Calculated properties

[r2SCAN meta-GGA] CuAl3PN5(131) surface (#20) (remark: may be polar): surface energy = 2.62 J/m²
[r2SCAN meta-GGA] Y12AuNb3O28(10-1) surface (#3) (remark: may be polar): surface energy = 1.00 J/m²
[r2SCAN meta-GGA] AgVWO6(10-2) surface (#2): surface energy = 0.40 J/m²
[r2SCAN meta-GGA] Mg2ZnBeTe4(102) surface (#82): surface energy = 0.36 J/m²
[r2SCAN meta-GGA] LaCu16Hg7AlSi7Te32(001) surface (#111) (remark: may be polar): surface energy = 0.37 J/m²
[r2SCAN meta-GGA] CaTiO3 (calcium titanium trioxide) (#161), (10-14)-oriented surface (remark: may be polar): surface energy = 1.58 J/m²
[r2SCAN meta-GGA] CoIr2 (P-3m1), (01-11) surface: surface energy = 2.36 J/m²
[r2SCAN meta-GGA] LaAgAl3 (I4mm), (112) surface: surface energy = 1.15 J/m²